Simulation summary

Within r2SCAN+rVV10, an unsupported (101) nanosheet comprising 5 cationic layers of t-HfO2 (P42/nmc) (indexed with a = 3.6 Å, b = 3.6 Å, c = 5.2 Å, coverage of 3 H2O per 45 Å² on each surface) (remark: not checked against measurements; it may have no barrier to the lower form; only metastable) is found to have an average metal–oxygen bond distance for surface O bonded to 3 cations of 2.11 Å, an average q_Bader of surface O bound to 3 cations of -1.32 e, an average metal–oxygen bond distance for surface O bonded to 4 cations of 2.24 Å, an average q_Bader of surface O bound to 4 cations of -1.32 e, a ⟨dM–OH⟩ for 1-coordinate surface OH of 2.07 Å and a mean net Bader charge of OH attached to 1 cation at the surface of -0.69 e.